Calculated properties

The Ti-H pair (Ti_Hf–Hᵢ) in ferroelectric orthorhombic HfO₂ (charge +2, spin 1/2, about C1 symmetry, nucleus: Hf with 7 O at 2.03 to 2.23 Å, 3.17 Å from the atom with the most spin) was studied in DD-PBE0 on HSE06 geometries (remark: the electron may be partly the host's own), where its spin-up minus spin-down electron count in the atom's Voronoi cell equals -0.005 electrons.

Within r2SCAN on HSE06 geometries, the B-B pair (B_C–B_C) in zincblende SiC (3C polytype, charge -1, spin 1/2, about C2v symmetry, nucleus: C with 4 Si at 1.87 to 1.90 Å, 3.11 Å from the atom with the most spin, mean of 4 alike) is found to have a spin-up minus spin-down electron count in the atom's Voronoi cell of 0.009 electrons.